{"compound": "ordered In0.75Al0.25N", "space_group": "P3m1", "method": "PBEsol", "remark": "doubtful: the gap is so narrow that the bands may be inverted", "mean electron effective mass [m_e]": 0.04}
{"compound": "ZrVC2", "space_group": "P4/mmm", "method": "PBEsol", "elastic Debye temperature [K]": 794.0}
{"compound": "Ga3Al", "space_group": "I4/mmm", "system": "at 4 GPa", "method": "LDA", "volume [Å³/atom]": 16}
{"compound": "GeBi2S2Te2", "system": "two-dimensional (2D) nanosheet", "method": "PBE", "remark": "doubtful", "ionization energy [eV]": 5.3}
{"compound": "SnGeO4", "system": "sheet", "method": "PBEsol", "calculated smallest direct gap [eV]": 3.161}
{"compound": "GdYO2", "space_group": "R3m", "method": "PBE", "net magnetic moment [μB/atom]": 2.1}
{"compound": "In6AlP5As2", "space_group": "I4mm", "method": "LAK", "calculated band gap [eV]": 0.0}
{"compound": "GeBi2Te4", "system": "two-dimensional (2D) nanosheet", "method": "HSE06@PBE", "calculated band gap [eV]": 0.8}
{"compound": "Y2HfGeO7", "space_group": "Cm", "system": "at 10 GPa", "method": "PBE", "volume [Å³/atom]": 12}
{"compound": "SnWO5", "space_group": "Cm", "system": "(001)-plane biaxial strain: -0.75%", "method": "r2SCAN", "remark": "doubtful: the cell may not be fully relaxed", "lattice constant c [Å]": 7.167, "density [g/cm³]": 7.169, "mean distance to the nearest neighbour [Å]": 1.925, "shortest distance from Sn to its first shell of neighbours [Å]": 1.911, "longest distance from Sn to its first shell of neighbours [Å]": 2.200, "strain normal to the (001) plane [%]": 0.730}
{"compound": "GeSi2O6", "space_group": "C2", "system": "uniaxial ε_[001] = +1.6%, ε⊥ = 0", "method": "rigid-ion Morse (force field)", "energy relative to the unstrained cell [meV/atom]": 0.816, "uniaxial stress, positive in tension [GPa]": 1.184}
{"compound": "BiVS4", "space_group": "P-6m2", "system": "under uniaxial strain of +1.2% in the [1-100] direction", "method": "PBE+D3(BJ)", "density of states within about 0.2 eV of the Fermi level [states/eV per atom]": 0.725, "spin polarisation near the Fermi level [%]": -19.49, "largest spin moment on one atom [μB]": 0.781, "energy relative to the unstrained cell [meV/atom]": 0.721, "uniaxial stress, positive in tension [GPa]": 0.978}
{"compound": "PtCu3Al8", "space_group": "C222", "method": "PET-OMAD-S (machine-learned potential)", "volume [Å³/atom]": 15}
{"compound": "LiFeS2", "space_group": "P-3m1", "method": "LDA", "density of states within about 0.2 eV of the Fermi level [states/eV per atom]": 0.869, "mean Fermi velocity [10⁵ m/s]": 1.368, "spin polarisation near the Fermi level [%]": -83.96, "largest spin moment on one atom [μB]": 0.854}
{"compound": "RuPt", "space_group": "P4/mmm", "method": "rSCAN", "density of states within about 0.2 eV of the Fermi level [states/eV per atom]": 1.322, "mean Fermi velocity [10⁵ m/s]": 4.923}
{"compound": "Ba2MgCl4I2", "space_group": "I4/mmm", "method": "PBEsol", "volume [Å³/atom]": 36}
{"compound": "WS2", "system": "two-dimensional (2D) nanosheet, strained -1% along both in-plane axes", "method": "PBE", "ionization energy [eV]": 5.7}
{"compound": "ordered AlP0.4As0.6", "space_group": "R3m", "method": "r²SCAN+D3(BJ)", "calculated band gap [eV]": 1.6}
{"compound": "InB2P2As", "space_group": "I-4m2", "method": "PET-OMat-S (machine-learned potential)", "shear modulus (Hill average) [GPa]": 64.75, "Young's modulus (Hill average) [GPa]": 160.9, "elastic constant C11 [GPa]": 185.9, "elastic constant C12 [GPa]": 45.28, "elastic constant C13 [GPa]": 69.68, "elastic constant C33 [GPa]": 198.4}
{"compound": "CaCu5-type ThCo5", "method": "PBEsol", "net magnetic moment [μB/atom]": 1.0, "measured": "saturation moment per atom = 0.783 μB (0 K)"}
{"compound": "Sc3AlO6", "space_group": "Cm", "system": "keeping the Ga3AlO6 lattice", "method": "PBE", "mean electron effective mass [m_e]": 0.89}
{"compound": "InGaAlSb3", "space_group": "P3m1", "method": "PBEsol", "remark": "without LO-TO splitting", "highest zone-center phonon frequency [cm-1]": 312}
{"compound": "ScCu2InO4", "space_group": "P2/m", "system": "+1% biaxial strain in the (001) plane", "method": "revPBE", "mean electron effective mass [m_e]": 0.65}
{"compound": "TiSe2", "system": "two-dimensional (2D) nanosheet, keeping the TiS2 lattice", "method": "PBE", "density of states within about 0.2 eV of the Fermi level [states/eV per atom]": 0.351}